Computed values

Ru4Cu3Al3 in C2/m, +3% biaxial strain parallel to (001), zero out-of-plane strain | DFT-LDA | density of states within about 0.2 eV of the Fermi energy: 0.885 states/eV per atom
CoNiAl3 in R3m, -2% biaxial strain in the (0001) plane | PET-OMat-S (machine-learned potential) | strain energy per atom: 6.535 meV atom⁻¹ | direction-averaged in-plane stress σ_ip (positive for tension): -3.608 GPa
MgCdC12 in P6/mmm, at 10 GPa | GGA-PBEsol | length of lattice vector a: 4.268 angstrom | c: 8.826 angstrom | theoretical density: 3.349 g/cc | mean nearest-neighbour distance: 1.589 angstrom | minimum first-shell coordination distance d_min of Mg: 2.297 angstrom | largest Mg–ligand distance in the first coordination shell: 2.297 angstrom
ordered ZrI1.5Br1.5 in Pm, P = 1.5 GPa | PET-OMat-S+D3(BJ) (machine-learned potential) | mean atomic volume: 30.9 Å³/atom
TiPtTe4 in P2/m, P = 4 GPa | PBE+D3(BJ) | length of lattice vector a: 5.686 angstrom | unit cell dimension b: 3.851 angstrom | c: 6.532 angstrom | theoretical density: 8.747 g/cc | mean nearest-neighbour distance: 2.698 angstrom | minimum first-shell coordination distance d_min of Te: 2.671 angstrom
Pb2ScNbO6 in P4/mmm | MACE-MPA-0 (machine-learned potential) | minimum optical phonon frequency ω_min at the Γ point (imaginary modes negative): -208.9 cm^-1
ordered SnS0.2Se0.8 in Immm | PET-MAD-S 1.6 (machine-learned potential) (remark: without LO-TO splitting) | maximum zone-center phonon frequency (no LO-TO splitting): 173 cm^-1
CrNbTe4, ultrathin sheet | GGA-PBE | electron work function: 4.66 eV